Computed values

| Compound | Case | Method | Remark | Binding energy Eb of the germanium 3d5/2 level with respect to the vacuum level of the surface without adsorbates (calibrated to one measured line) [eV] | ΔBE(Ge 3d5/2) vs. the substrate peak [eV] | Initial-state term of ΔEB(Ge 3d5/2) relative to the substrate line [eV] | Final-state term of ΔEB(Ge 3d5/2) relative to the substrate peak [eV] |
|---|---|---|---|---|---|---|---|
| unpassivated germanium (100) in the p(2×2) tilted-dimer structure | surface Ge atom (bonded to 3 Ge, and to C of the adsorbate; 0.6 Å below the adsorbate-free surface's top heavy atom) beside intact adsorbed CF3COOH, surface coverage 0.78 nm⁻² | r2SCAN ΔSCF on r2SCAN+rVV10 geometries | a 3p hole stands in for the 3d one | 33.77 | -0.02 | -0.12 | 0.10 |